First-principles data

Compound & Symmetry & Case & Method & Remark & Result \\
\hline
one niobium atom incorporated on the tantalum sublattice of TaSi2 at 1.2 Å below the silicon-terminated (10-12) face & - & - & RPBE on rescaled rev-vdW-DF2 geometries & the same calculation in rev-vdW-DF2 missed its lab check on pure metals & Nb-for-Ta substitution energy vs. solid niobium and tantalum -0.26 eV; energy of the impurity at this site relative to the same kind of site 4.2 Å deep (negative means more stable here) -0.03 eV \\
Nb_4 on single-layer WSe2 & - & most stable cluster geometry obtained, surface reaction not included & rev-vdW-DF2 & the same calculation in r2SCAN+rVV10 missed its lab check; the intact adatom is only metastable & cluster binding energy per atom vs. separated adatoms on the surface (positive = bound) 2.45 eV; single-atom removal energy, referenced to an isolated adatom on the surface 3.48 eV \\
4H-carborundum & - & Ge–O defect pair (GeSi–OC), 4H polytype, charge +1, spin 1/2, on the hexagonal site of C and the quasi-cubic site of Si, about Cs symmetry, nucleus: Si with 4 C at 1.86 to 1.89 Å, 2.96 Å from the atom with the most spin & DD-PBE0 on HSE06 geometries & - & spin density integrated over the atom's Voronoi cell 0.025 electrons \\
bulk AlP (F-43m) in which 1.56% of the aluminum sites are occupied by magnesium (impurity density 3.8×10²⁰ cm⁻³) & - & without spin-orbit coupling, periodic arrangement of neutral dopant atoms, undoped bulk r2SCAN cell dimensions & LAK on r2SCAN geometries & not checked against measurements & EV − EF (undoped host with the same number of holes in jellium) 0.080 eV \\
rearranged form of fluorinated hexagonal La2O3(0001), with F, after replacing 0.8 O per nm² by 2 F each & - & removal of one surface atom as LaF3(g), 1.20 nm² slab cell & r2SCAN+rVV10 & not checked against measurements; an upper bound & lowest removal energy found among the sites, with any ligands supplied by the surface 6.68 eV \\
Ir(acac)(CO)2(ads) → Ir(acac)(CO)(ads) + CO(ads) on Ir(111) at a precoverage of 23.0 B nm⁻² & - & 1.61 nm² cell, acac: acetylacetonate & rev-vdW-DF2 & this method missed its lab check on clean surfaces' barriers; the layer has a lower arrangement that the search missed; the barrier may be far too high, as the path may not begin at the reactant's lowest pose; the surface itself rearranges; the search may have missed a lower arrangement of the layer & transition-state energy relative to the adsorbed reactant 0.73 eV; apparent activation energy relative to the gas-phase reactant -1.90 eV \\
alpha-cristobalite SiO2 (101) surface, single silanol coverage 4.9 /nm² & - & reaction O-H* + Co(MeCp)2 → O-Co(MeCp)* + MeCpH (first ligand exchange), in-plane supercell area 1.63 nm² & HSE06-D3(BJ)//r2SCAN+rVV10 & r2SCAN+rVV10 missed its lab check on barriers; a spin crossing wasn't calculated & activation barrier from the adsorbed state 1.37 eV; transition state energy with respect to the isolated reactants 0.47 eV; reverse barrier relative to an intermediate state 0.14 eV \\
amorphous gallium zinc oxide with an atomic Ga:Zn ratio of 2:1 & - & O atom (neighbours Zn at 1.85 Å (which has 4 O), Ga at 1.86 Å (4 O), Ga at 1.88 Å (4 O)), quenched structure 8, no defects, broadening of 1 eV, energy axis shifted so the ZnO peak matches experiment & r2SCAN with half a core hole & such values missed their lab check; a learned potential made the glass & oxygen K-edge photoabsorption onset (defined by σ reaching 0.25 Mb) 532.83 eV; absorption-weighted mean photon energy ⟨E⟩ at the O K edge from 528 to 548 eV 539.36 eV; energy position of peak 1 of 2 in the O K-edge X-ray absorption near-edge structure 538.4 eV; photon energy of O K-edge absorption peak 2 of 2 544.3 eV \\
H2O adsorbed on Mo(110) precovered with 4.5 N(CH3)2 per nm² & - & 1.12 nm² cell & r2SCAN+rVV10//rev-vdW-DF2 & the same calculation in rev-vdW-DF2 missed its lab check on clean surfaces; it binds differently on the clean surface & adsorption energy penalty vs. the clean surface (positive = weaker binding) 0.45 eV \\
missing N atom near the interface of a HfO2 film on GaN(0001) & - & 0.9 Å into the GaN from interface 2 (N-face (000-1) GaN against HfO2), site bonded to 3 Ga + 1 Hf & HISS & one site in one model; the defect moves or rebonds away from this site; includes a wider rearrangement of the stack; the same calculation in HSE06 missed its lab check & Et − Ev (+3/-1), GaN 3.34 eV \\
Sr-doped polar orthorhombic Hf0.5Zr0.5O2 (Pca2₁) with Sr on 6.25% of cation sites and charge-compensating vacancies on 3.12% of O sites & - & in-plane lattice fixed to the polar phase's (001) plane at +2% biaxial strain, most stable orientation of this phase, one Hf15Zr15Sr2O62 special quasirandom structure & GGA-PBEsol & not checked against measurements & energy relative to the polar o-phase (Pca2_1) film -17.2 meV per formula unit \\
amorphous indium zinc oxide with an atomic In:Zn ratio of 5:1 & - & In atom (bonded to 5 O; 3.82 Å from the defect) at interstitial H (charge +1; as a hydroxyl; nearest metals Zn at 2.5 Å, In at 2.6 Å, In at 2.7 Å, In at 2.9 Å and In at 3.1 Å) & r²SCAN & such values missed their lab check, which had only other elements; a learned potential made the glass & ¹¹⁵In nuclear quadrupole coupling constant (C_Q) 159 MHz; electric field gradient asymmetry parameter 0.49 \\
m-zirconium oxide & - & C–C defect pair (CO–CO), 0 charge state, on two oxygen sites, the first with 4 zirconium neighbors at 2.15–2.27 Å, the second with 3 at 2.05–2.16 Å & r²SCAN & such values missed their lab check & initial-state ΔBE(O 1s) vs. defect-free crystal (single atom at r = 2.7 Å from defect center) -0.20 eV; initial-state O 1s ΔBE referenced to the defect-free host (1 atom, distance to defect center 2.9 Å, algebraic minimum over 2 nonequivalent sites at that distance) -0.14 eV; O 1s BE(defective) − BE(pristine), initial state only, single atom, higher-valued of 2 kinds of site at 2.9 Å from the defect centre -0.06 eV; initial-state ΔBE(O 1s) vs. defect-free crystal (single atom at r = 3.0 Å from defect center) -0.03 eV; initial-state ΔBE(O 1s) vs. defect-free crystal (single atom at r = 3.2 Å from defect center) 0.09 eV; mean initial-state O 1s binding energy shift of 2 atoms at 3.3 Å from the defect centre, relative to the pristine crystal 0.03 eV \\
pristine rutile TiO2(110) & - & Cl atom (in Cl3Si; bonded to Si; Cl-Si 2.05 Å; one of 2 alike) of the adsorbed product of the step Si2Cl6 → SiCl3* + SiCl3* (SiCl3 = trichlorosilyl), surface coverage 0.87 nm⁻² & PBEsol ΔSCF on r2SCAN+rVV10 geometries & its lab check passed, but had no case like this; the product may have lower forms & Cl 2p3/2 BE (vs. E_vac of the adsorbate-free surface, one-point calibration to experiment) 204.37 eV \\
cleavage of the Si–O bond by H3PO4 in water for the SiF3-OSiH3 cluster model of SiO2 & - & 1 extra explicit H2O, 1 M etchant, associative mechanism & B3LYP-D4/C-PCM & this method missed its lab check & rise in G at 25 °C evaluated between the same two points as the ωB97M-V barrier 66.6 kJ/mol \\
InAl3As4 & P-43m, cubic & Be dopant on an In site (BeIn), atomically ordered alloy, each species in equilibrium with its pure elemental phase & HSE & not checked against measurements & defect formation enthalpy with the Fermi energy at midgap 0.23 eV; thermodynamically stable charge state at EF = E_VBM + Eg/2 -1 e; energy of formation for net charge -1 with the electron chemical potential at the VBM 1.31 eV \\
interstitial C near the nitrided SiO2/4H-SiC(11-20) interface & - & distance 0.9 Å into a-SiO2 from interface 2, bonding: 1 N (q = +2), 1 H + 1 O + 2 Si (q = -2) & r²SCAN & one site in one model; one charge is only metastable; includes a wider rearrangement of the stack; the defect moves or rebonds away from this site; the same calculation in HSE06 missed its lab check & position of the -1/-2 charge transition level relative to the valence-band maximum of 4H-SiC 3.21 eV \\
InAl3P4 & P-43m, cubic & Ge dopant on a P site (GeP), ordered alloy & HSE & not checked against measurements & q_max (stable charge states) 1 e; minimum stable charge state -1 e \\
amorphous mixed oxide of indium, gallium and zinc in the atomic proportions 1:1:2 & - & O atom (neighbours Ga at 1.86 Å (which has 4 O), In at 2.09 Å (5 O), In at 2.19 Å (6 O); 2.49 Å from the defect) at interstitial H (charge -1; as H on metal; nearest metals Zn at 1.6 Å, In at 1.9 Å, Ga at 2.5 Å, Ga at 3.0 Å and Ga at 3.4 Å) & r2SCAN ΔSCF & not checked against measurements; a learned potential made the glass; usually not the lowest form at this charge; includes a lasting rearrangement of the glass; without the cell's charged background, about 0.2 eV higher per unit of positive charge & EB(O 1s) − ⟨EB(O 1s, defect-free film)⟩ -0.45 eV \\
freestanding rutile-type TiO2 (P42/mnm) nanosheet with (110) faces and a thickness of 6 cation layers & - & 2×1 supercell, non-passivated, 2 Gd_Ti and 1 V_O in each 38 Å² cell, dopants placed in the outermost cation layer & r2SCAN+rVV10 & not checked against measurements; includes a lasting rearrangement of the host & solution energy (taking up bixbyite Gd2O3 and giving off rutile TiO2) 0.330 eV per Gd; Δ(E_vac,near − E_vac,far) on doping (faces near to and far from the dopants) -0.48 eV \\
the reaction H2O* → OH* + H* on Ru(10-15) precovered with 5.9 C2H5 per nm² & - & 1.35 nm² cell & rev-vdW-DF2 & the layer has a lower arrangement that the search missed; the search may have missed a lower arrangement of the layer & transition-state O–H bond length for the bond being broken 1.33 Å; imaginary frequency of the transition state (magnitude, rigid slab) 1199 cm⁻¹; q_Bader(ads) at the TS -0.30 e; ZPE difference between transition state and initial state -0.18 eV \\
near-interface C_O plus H in an a-HfO2/a-InGa3Zn2O8 stack & - & depth in a-InGa3Zn2O8 = 6.8 Å, relative to interface 2 & HSE & one site in one model; one charge is only metastable; the glass itself may hold the carrier; the passivant doesn't stay bonded at the defect; includes a wider rearrangement of the stack; an unsure charge correction; its depth differs with its charge; this method missed its lab check & +7/+5 trap level above the valence band edge of amorphous InGa3Zn2O8 2.90 eV \\
tetragonal (P42/nmc) phase of HfO2 doped with Tb on 6.25% of cation sites, with 1.56% of the O sites vacant for charge compensation & - & fully relaxed Hf30Tb2O63 supercell, one special quasi-random structure & r2SCAN+rVV10 & this method missed its lab check; functionals disagree widely & one third of the trace of the static dielectric tensor at fixed strain 63.6; smallest eigenvalue of the static εr tensor at zero strain change 20.4; middle principal static relative permittivity at fixed strain 72.4; maximum principal value of the clamped static dielectric tensor (constant strain) 98.1 \\
TaN & P-6m2 & Mn migration by the vacancy mechanism, on N's site, paired with a vacancy of N & r²SCAN & this method missed its lab check & activation energy of diffusion at a fixed vacancy concentration 3.30 eV \\
interstitial Si near the interface of HfO2/SiO2 on Si(001) & - & 2.5 Å into the amorphous HfO2 from interface 2, the first interface of SiO2 with HfO2, bonded to 1 Hf + 3 O at charge +2, bonded to 1 Hf + 3 O at charge 0 & HSE & one site in one model; includes a wider rearrangement of the stack; not converged with the cell's size; this method missed its lab check & U_eff (q = +1) -0.61 eV \\
rhombohedral antimony tritelluride & R-3m, rhombohedral & Nb dopant on a Sb site (NbSb) & DD-RSH-CAM & a charge may not be stable; this method missed its lab check & q_max (stable charge states) 1 e; minimum stable charge state 0.00 e \\
clean 2×1 Si(001) with all top-layer sites occupied by arsenic & - & neutral Bi atom on Si's site, in-plane supercell area 2.36 nm² & r2SCAN+rVV10 & this method missed its lab check; includes a rearrangement of the surface & E_seg(9→3), site below a dimer row, negative = favourable 0.35 eV \\
zinc blende gallium monoarsenide & F-43m, cubic & Be–vacancy defect pair (BeGa–VAs), charge +1, spin 1/2, about Cs symmetry, nucleus: Be with 3 As at 2.20 to 2.21 Å, part of the defect, 4.4 Å from the atom with the most spin & HSE & this charge is never the stable one & A_iso(⁹Be) -1.00 MHz; ⁹Be dipolar HFC constant A_dip (A∥ = A_iso + 2A_dip) -0.23 MHz; beryllium-9 nuclear quadrupole coupling constant (NQCC) 1.70 MHz; asymmetry parameter η 0.01; spin density integrated over the atom's Voronoi cell 0.034 electrons; net s-electron spin within the atom's projector augmented-wave sphere 0.001 electrons \\
a shorted capacitor of wurtzite Al0.67Sc0.33N (0001) between Mo(110) electrodes & - & 8 cation planes thick, ordered alloy with zigzag chains of the rarer cation, bcc Mo strained to fit the film, single domain, with Ti in place of the metal of the electrode's first plane at its top interface, polarized away from the top interface & PBEsol on r2SCAN+rVV10 geometries & not checked against measurements & shift of the top interface's electron barrier from the unmodified interface's -0.46 eV \\
amorphous indium zinc oxide with an atomic In:Zn ratio of 1:1 & - & Zn atom (bonded to 4 O; 2.72 Å from the defect) at an O vacancy with one H 3.6 Å away (charge -1; as H on metal; the missing O was bonded to 1 In and 3 Zn; the metals nearest to the vacant site are In at 2.0 Å, Zn at 2.1 Å, In at 2.4 Å, In at 2.6 Å and Zn at 3.1 Å) & LAK on r2SCAN geometries & such values missed their lab check; a learned potential made the glass; it may ionize in a larger cell; metals trap two of the electrons, and in HSE06 such forms are almost never as stable as charge +1 & ⁶⁷Zn quadrupolar coupling constant C_Q 19.0 MHz \\
O vacancy near the interface of monoclinic HfO2(001) on amorphous SiO2 & - & depth in a-SiO2 = 0.6 Å, relative to interface 1 & TASK & one site in one model; the same calculation in HSE06 missed its lab check & Et − EV (+2/0, m-HfO2) 3.74 eV; Et − EV (0/-1, m-HfO2) 4.99 eV \\
adsorbed CH2CH(CH2)O on Rh(100) & - & - & RPBE//rev-vdW-DF2 & the same calculation in rev-vdW-DF2 missed its lab check & formation energy (gas-phase references: CH4, H2O, H2) 4.05 eV \\